Calculated properties

* V6RhGa [Pm-3], Au substituting for Rh, 1 in 4: TM (remark: doubtful: it includes the strain energy of another functional's geometry) substitution energy 1.1 eV
* RbGeF2Cl [P21/m], Te on the Cl site (Te_{Cl}), 1 out of 6: BEEF-vdW (remark: doubtful: it includes the strain energy of another functional's geometry) substitution energy 3.0 eV
* RuCu2Al6 [P-3m1], Zn substituting for Cu, 1 in 8: PET-OMAD-S (machine-learned potential) substitution energy 0.4 eV
* GeS2 [Fdd2], C on the Ge site (C_{Ge}) (site 2 of 2), 1 out of 12: r²SCAN substitution energy 3.1 eV
* W4Nb5 [I4/mmm], Hf on the Nb site (Hf_{Nb}) (8-fold site), 1 out of 15: HSE06 substitution energy 0.5 eV
* Pt2YMg4 [P42/mnm], In on the Mg site (In_{Mg}), 1 out of 32: r²SCAN substitution energy -0.2 eV
* Rh3Ti [Pm-3m], Pb on the Ti site (Pb_{Ti}), 1 out of 8: LDA substitution energy 2.9 eV
* chalcopyrite SnZnP2 [I-42d], Y on the Sn site (Y_{Sn}), 1 out of 8: GGA-PBEsol substitution energy -0.5 eV
* 2H-ZnSe, Zr on the Zn site (Zr_{Zn}), 1 out of 24: r²SCAN substitution energy 1.0 eV
* perovskite KNiF3 [Pm-3m], Tl substituting for K, 1 in 6: GGA-PBEsol substitution energy 2.5 eV
* In2SnS5 [P1], Al substituting for In (site 1 of 2), 1 in 8: LDA (remark: doubtful: it includes the strain energy of another functional's geometry) substitution energy -1.3 eV
* MnWVTi [F-43m], Li on the Mn site (Li_{Mn}), 1 out of 8: r²SCAN substitution energy 2.0 eV
* Hf2TaSnS8 [P3m1], Sb substituting for Hf (site 2 of 2), 1 in 8: MS0 (remark: doubtful: it includes the strain energy of another functional's geometry) substitution energy 4.9 eV
* Pb2ZrTiO6 [R3m], In substituting for Pb (site 2 of 2), 1 in 8: MACE-MPA-0 (machine-learned potential) substitution energy 1.0 eV
* Al3Zn3Ta2 [Pmmm], Ag on the Zn site (Ag_{Zn}) (next to 4 Al, 4 Ta and 4 Zn), 1 out of 12: GGA-PBEsol substitution energy 0.2 eV
* ordered Hf0.25Ti0.75N [I4/mmm], B on the N site (B_{N}) (next to 1 Hf and 5 Ti), 1 out of 16: OFR2 (remark: doubtful: it includes the strain energy of another functional's geometry) substitution energy 2.5 eV